AuCuRb2O4 (Amm2) by r2SCAN+rVV10 => theoretical lowest direct bandgap 1.387 eV
ordered In0.25Ga0.75P (P3m1), (10-10)-plane biaxial strain: -3.6% by DFT-LDA => theoretical lowest direct bandgap 0.369 eV
CuSrH3 (Cmc21), pressure: 2.5 GPa by HSE06 hybrid DFT => theoretical lowest direct bandgap 2.114 eV
AuRb4HCl2 (P2/m), in the unit cell of Cs4AuHCl2 by r2SCAN0 => theoretical lowest direct bandgap 4.040 eV
BiScBa2O6 (R-3), (0001)-plane biaxial strain: -1% by HSE06 hybrid DFT (remark: doubtful) => theoretical lowest direct bandgap 3.819 eV, E_strained − E_unstrained 2.671 meV per atom, average in-plane stress (tensile positive) -2.974 GPa
Zn3Mg3S5Se (P3m1) by PBE0 => theoretical lowest direct bandgap 3.643 eV
fergusonite LuNbO4 (C2/c), -1% biaxial strain in the (001) plane by HSE06 hybrid DFT => theoretical lowest direct bandgap 5.423 eV, E_strained − E_unstrained 1.566 meV per atom, average in-plane stress (tensile positive) -2.272 GPa
Mg2BaSb2 (I4/mmm), in the unit cell of BaMg2Bi2 by HSE06 hybrid DFT => theoretical lowest direct bandgap 1.367 eV